Task: estimate the r2SCAN+D4, an upper bound result for NbSI2 (P1).
Answer: energy gain from the polar distortion 3.2 meV per atom and polarization switching barrier 26.4 meV per atom